Computed values

SiH2Cl2(ads) → SiHCl2(ads) + H(ads) on Si-terminated IrSi(011), axes b < a < c, at an F precoverage of 10.2 nm⁻², A = 1.57 nm² / harmonic transition-state theory on r²SCAN+rVV10//rev-vdW-DF2 (remark: the same calculation in rev-vdW-DF2 missed its lab check on clean surfaces' barriers; the layer has a lower arrangement that the search missed; the surface itself rearranges; counts from the reactant's rearranged layer; the search may have missed a lower arrangement of the layer; may include a further rebuilding of the surface) / common logarithm of the reaction probability per surface collision from the gas phase at 300 °C, layer blocking not included -6.6
Al(CH3COCHCOCH3)I2 on the Al-terminated (10-11) facet of Ni2Al3, acac: acetylacetonate / rev-vdW-DF2 (remark: this method missed its lab check on binding energies; some starts fell apart, so it may be short-lived) / free energy of adsorption with harmonic vibrational contributions at 200 °C and 10 Pa -1.34 eV / free energy of adsorption with harmonic vibrational contributions at 300 °C and 10 Pa -1.01 eV / free energy of adsorption with harmonic vibrational contributions at 400 °C and 10 Pa -0.68 eV
bare amorphous HfO2, surface Hf atom (bonded to 5 O, and to O of the adsorbate; 1.7 Å below the adsorbate-free surface's top heavy atom) beside reacted acetic acid (split into C2H3O2 (on Hf) and H (on O)), coverage 0.84 per nm² / HSE06 ΔSCF on r²SCAN+rVV10 geometries (remark: its lab check passed, but had no case like this; one small patch, and a learned potential made the glass; its calibration, in a metal, may not carry over; other products may be lower; less sure for a transition metal in a compound) / Hf 4f7/2 BE (vs. E_vac of the adsorbate-free surface, one-point calibration to experiment) 22.04 eV
adsorbate-free Ta(110) surface, ordered monolayer of the phosphonic acid C18H39O3P (R-PO(OH)2 → RPO3* + H2, R = octadecyl) / rev-vdW-DF2 (remark: not checked against measurements; a small difference, which magnifies errors) / reaction energy ΔEr per molecule inserted into the monolayer (from 3.72 to 4.35 molecules/nm², negative if downhill) -3.4 eV / reaction energy ΔEr per molecule inserted into the monolayer (from 4.35 to 5.21 molecules/nm², negative if downhill) -3.9 eV
Ni2Si (space group Pnma, No. 62), vacancy-assisted magnesium migration, Ni sublattice, paired with V_Ni, lattice parameters b < a < c / optB86b-vdW on r²SCAN geometries (remark: the same calculation in r2SCAN missed its lab check) / diffusion activation energy at constant vacancy concentration 1.21 eV
polar orthorhombic (Pca21) HfO2 with Sc on 6.25% of the cation sites and P on 6.25% of the cation sites, stress-free, one quasi-random Hf28Sc2P2O64 cell, single domain, axis 1 the long one and 3 along the polarization as counted from fluorite / r²SCAN (remark: not checked against measurements; uncertain, as one strain is very soft) / piezoelectric coefficient d33 -1.6 pm/V / piezoelectric coefficient d31 -5.8 pm/V / piezoelectric coefficient d32 -2.8 pm/V / piezoelectric coefficient d15 -12.0 pm/V / piezoelectric coefficient d24 8.7 pm/V
fluorinated bixbyite In2O3(111) (F: 10.1 nm⁻²), etch step *InF3 + *O + HF(g) + H2O(g) → *InF3-F + *O-H + H2O(g) (HF splitting its H-F bond over InF3 and O, with H2O as the proton's relay), at a site with one In that starts bonded to O at 2.09, O at 2.17, O at 2.29, F at 2.11, F at 2.16 and F at 2.24 Å, 1.78 nm² cell / r²SCAN+rVV10 (remark: a surface atom is also pulled from its site; one edge is a state of the slab's back; the surface has many forms, and lower ones may exist) / highest occupied energy level of the slab relative to vacuum after the reaction step and removal of any gaseous product -7.59 eV / lowest unoccupied orbital energy ε_LUMO of the slab relative to E_vac (post-step, any volatile product removed) -6.04 eV
c-AsB, bismuth substitutional on boron (Bi_B), total magnetic moment 0 μB for q = +2 and 1 μB for q = +1 / HISS (remark: such barriers missed their lab check, and real ones can be far lower) / classical hole trapping barrier from configuration-coordinate potential energy curves, defect charge +1 before capture 1.90 eV / Marcus barrier for hole capture in charge state +1 1.83 eV
the aqueous cleavage of the W-O bond of WO2(OH)-OWO2OH (a cluster model of WO3) by HF2⁻, 1 further explicit water, etchant at 1 mol/L, a path on which the metal first binds the new group / PBE0-D3(BJ)/SMD//B3LYP-D4 (remark: this method missed its lab check; the vibrations don't confirm a saddle; includes the metal's uptake of water; the metal may hold too few waters; with so few waters the separated reactants lie too high, so the etchant seems too reactive; forms with a further bridge, which can be much lower, were left out) / activation free energy ΔG‡ from the isolated reactants to TS1 at 25 °C (H transfer with formation of the W-F bond) -5.2 kJ mol⁻¹
LiF(100), top Li atom (originally bonded to 5 F) carrying 1 OH (the surface has 1 F fewer), 1.18 nm² cell / r²SCAN+rVV10 / Bader partial charge on the lithium atom 0.91 e / overall QTAIM (Bader) charge of the ligands -0.88 e / outward shift of the Li atom 0.00 Å / d_min(Li–surface) 1.94 Å / no. of Li-surface bonds left 4
reaction Co(CH2CHCH2)(CO)3* → Co(CH2CHCH2)(CO)2* + CO* on Co/Si-terminated CoSi(100) precovered with 2.6 N(CH3)2 per nm², A = 1.56 nm² / RPBE//rev-vdW-DF2 / transition-state level on the energy profile, with the gas-phase reactant as zero 0.73 eV
aqueous-phase hydrolysis of the Si-O linkage by H3O⁺ in the Si(OH)2F-OSi(OH)3 cluster representing SiO2, microsolvated by 4 extra waters, 1 mol/L etchant, associative route / ωB97M-V/SMD//B3LYP-D4 (remark: this method missed its lab check; a structure keeps a stray imaginary mode; probably too high, as the hydronium must stay beside the bond) / ΔG for forming the first intermediate, an adduct, from the separate reactants at 25 °C 43.8 kJ mol⁻¹
gas-phase addition Mo((CH3)3CN)2Cl2 + CH3OH → Mo((CH3)3CNH)((CH3)3CN)(CH3O)Cl2 / ωB97X-D3(BJ) / distance in the product between the formerly bonded H and O atoms 4.37 Å / Mayer bond order between the formerly bonded H and O atoms in the product 0.00 / product Mo-O bond length (bond formed by the reaction) 1.86 Å / Mayer's bond order for the new molybdenum-oxygen bond in the reaction product 0.92 / product H-N bond length (bond formed by the reaction) 1.01 Å / Mayer's bond order for the new hydrogen-nitrogen bond in the reaction product 0.94
gas-phase reaction CoCp2 + Si(NH2)4 → Co(NH2)Cp + Si(NH2)3(cyclo[CHCHCHCHCH]), second reactant: a molecular model of an amino group; surface modeled: silicon nitride / PW6B95-D3(BJ)//ωB97X-D3(BJ) (remark: not checked against measurements; the saddle lies below the separated products; another of the model's groups binds in the highest saddle, which may lie too low) / ΔH‡(298 K) from separated reactants on the quartet surface 120.6 kJ mol⁻¹
rhombohedral AlLaO3, nitrogen–fluorine complex (N_O–F_O), charge 0, atom: Al with 4 O at 1.83 to 1.90 Å, 1 N at 1.88 Å and 1 F at 2.08 Å, 1.9 Å from the defect / HSE06 ΔSCF on r²SCAN geometries (remark: such values missed their lab check, which had only other elements) / change in aluminum 2p binding energy from its perfect-crystal value -0.24 eV
amorphous In-Ga-Zn oxide (In:Ga:Zn = 10:1:1), O atom (bonded to 3 In and 1 Ga; 3.63 Å from the defect) at interstitial H (charge -1; as a hydroxyl; nearest metals In at 2.5 Å, In at 2.6 Å, In at 2.7 Å, In at 2.7 Å and In at 3.0 Å) / r²SCAN (remark: not checked against measurements; a learned potential made the glass; it may ionize in a larger cell; metals trap two of the electrons, and in HSE06 such forms are almost never as stable as charge +1; includes a lasting rearrangement of the glass; without the cell's charged background, about 0.2 eV higher per unit of positive charge; with the core hole its sign may differ) / initial-state contribution to the O 1s binding energy shift from the average over O atoms in the defect-free film 0.19 eV / O 1s binding energy shift without final-state effects, relative to the same atom in the absence of the defect 0.10 eV